Sc$_4$P$_3$ in I$\bar{4}$3d, temperature: 1000, phases: crystal by DFT (r2SCAN) → volume of the crystal at 1000 K from ab initio molecular dynamics 18.62 Å^3/atom